Compound & Case & Method & Density of states within about 0.2 eV of the Fermi energy [states/eV per atom] & Mean magnitude of the group velocity on the Fermi surface [10⁵ m/s] & Spin polarization ratio near the Fermi energy [%] & Highest spin magnetic moment among all atomic sites [Bohr magnetons] & lab value \\
\hline
cubic PrO2 & at 4 GPa & rSCAN & 1.505 & 0.937 & 100 & 1.251 & PrO2 (Fm-3m) at ambient pressure: ordered moment 0.6 μB (for Pr, low temperature, approximate value) \\